First-principles data

| Compound | Space group | Case | Method | Remark | Result | experimental value |
|---|---|---|---|---|---|---|
| iron dibromide (FeBr$_2$) | - | substitutional Cu impurity at the Fe site in a sheet, Cu doping level: 25% | DFT-PBE | - | density of states within about 0.4 eV of the Fermi level 0.898 states/eV per atom; spin polarisation near the Fermi level -81.81 %; net spin moment of the cell 13 μB; largest spin moment on one atom 3.581 μB | - |
| HfTiBN | R3m, No. 160 | - | DFT-PBEsol | - | density of states within about 0.4 eV of the Fermi level 0.256 states/eV per atom | - |
| copper monoxide (CuO) | P4$_2$/mmc, No. 131 | - | r²SCAN+D3(BJ) | - | density of states within about 0.4 eV of the Fermi level 0.573 states/eV per atom | - |
| Ti2NbMoN4 | P3m1 | neutral Nb-on-Ti antisite (site 1 of 2), 32-atom cell | LAK | - | density of states within about 0.4 eV of the Fermi level 0.401 states/eV per atom; spin polarisation near the Fermi level -10.98 %; net spin moment of the cell 3.17 μB; largest spin moment on one atom 0.404 μB | - |
| fcc Ir | Fm-3m | neutral H interstitial, 36-atom cell | DFT-r2SCAN | - | density of states within about 0.4 eV of the Fermi level 0.911 states/eV per atom | - |
| Mg$_2$Ir$_5$NiB$_2$ | P4/mbm, No. 127 | - | r²SCAN+rVV10 | - | density of states within about 0.4 eV of the Fermi level 0.528 states/eV per atom | - |
| PtPdGeSi | P21/m | - | DFT-PBE | - | density of states within about 0.4 eV of the Fermi level 0.271 states/eV per atom | - |
| Sr$_3$In | Fm$\bar{3}$m, No. 225 | - | DFT (LDA) | - | density of states within about 0.4 eV of the Fermi level 0.798 states/eV per atom | - |
| Be2Ir4GaAl | R-3m | - | DFT-PBEsol | - | density of states within about 0.4 eV of the Fermi level 0.328 states/eV per atom | - |
| TaMoSe$_4$ | P$\bar{6}$m2, No. 187 | neutral Ta self-interstitial, 24-atom simulation cell | DFT-r2SCAN | - | density of states within about 0.4 eV of the Fermi level 0.410 states/eV per atom | - |
| ZrMoS$_3$Te | P3m1, No. 156 | - | PBE+D3(BJ) | doubtful: the average over energy may be far from the value at the Fermi level itself, and can even change the other way | density of states within about 0.4 eV of the Fermi level 0.461 states/eV per atom | - |
| diamond-cubic germanium | - | neutral vacancy, 32-atom simulation cell | DFT-PBEsol | - | density of states within about 0.4 eV of the Fermi level 0.232 states/eV per atom | - |
| orthorhombic PtSi | Pnma | Ir substituting for Pt, 1 in 16 | DFT-PBE | - | density of states within about 0.4 eV of the Fermi level 0.243 states/eV per atom | - |
| ScZrCu$_2$ | P4/mmm, No. 123 | - | DFT-PBEsol | - | density of states within about 0.4 eV of the Fermi level 1.043 states/eV per atom | - |
| Cu | Fm-3m | - | PBE+D3(BJ) | - | density of states within about 0.4 eV of the Fermi level 0.324 states/eV per atom; Drude plasma energy (mean over directions) 9.138 eV; resistivity times mean free path, ρλ (mean over directions) 6.539 10⁻¹⁶ Ω m² | plasma energy 9.04 eV (unscreened Drude value) |
| lithium gallium ditelluride (LiGaTe$_2$) | R3m, No. 160 | - | DFT (LDA) | - | density of states within about 0.4 eV of the Fermi level 0.108 states/eV per atom | - |